DFT results

Al3 Pd2 U1 (P6/mmm, #191), neutral V(U), 36-atom cell by DFT (PBEsol) (remark: not the ground state) => average outward displacement of the defect's nearest neighbors -0.006 angstrom, largest displacement of a host atom 0.083 angstrom
Ag1 Cu1 Ge1 Hg1 Te4 (I-4, #82), neutral Ge(Ag), 32-atom cell by DFT (r2SCAN) => average outward displacement of the defect's nearest neighbors 0.113 angstrom, largest displacement of a host atom 0.336 angstrom